| Formula | Space group | Case | Theory | Remark | Result | lab value |
|---|---|---|---|---|---|---|
| zinc-blende AlAs | F-43m | (110) surface, 8.0 Å film | PBE0@PBE | - | calculated band gap 2.49 eV | bulk AlAs (F-43m): band gap = 2.2 eV (0 K) |
| La2Rh2Au | P4/mbm | - | DFT-PBEsol | - | lowest optical phonon at the zone centre (negative if imaginary) -57.07 cm⁻¹ | - |
| Mg2Al3GaGe2N8 | Cm | - | DFT-PBEsol | - | calculated band gap 0.76 eV | - |
| YPd4Sb2 | P42/mnm | - | SevenNet-0 (machine-learned potential) | - | formation energy -0.72 eV per atom | - |
| Zr₆GeBi₂ | P6̄2m, hexagonal | - | DFT (LDA) | - | density of states within about 0.2 eV of the Fermi level 0.529 states/eV per atom | - |
| Rb₅H₃Cl₂ | C2/m, monoclinic | V_Cl×, 30-atom cell, from the pure elements | hybrid DFT (HSE06) | doubtful: it includes the strain energy of another functional's geometry | formation energy 4.61 eV | - |
| AgAl₇ | R3̄m, rhombohedral | Alᵢ×, 32-atom cell | mBEEF | - | density of states within about 0.4 eV of the Fermi level 0.321 states/eV per atom | - |
| Mg₂MnI₃Br₃ | P1, triclinic | - | DFT (LDA) | doubtful: it includes the strain energy of another functional's geometry | formation energy -1.29 eV per atom | - |
| Sc₃In₂Ga₂N₇ | R3m, rhombohedral | - | DFT-PBEsol | - | static dielectric constant 46.5 | - |
| BaAs₂Te₂Se₆ | P1̄, triclinic | - | PET-OMat-S (machine-learned potential) | - | lowest optical phonon at the zone centre (negative if imaginary) 29.42 cm⁻¹ | - |
| (100) Mg₂ZnO₃ surface | Cmc2₁, orthorhombic | 4.9 Å film | MACE-MPA-0 (machine-learned potential) | - | surface energy 1.38 J/m² | - |
| Zr₃Te₂ | I4/mmm, tetragonal | Br_Te, 1 in 10 | r2SCAN+D3(BJ) | - | density of states within about 0.4 eV of the Fermi level 0.558 states/eV per atom | - |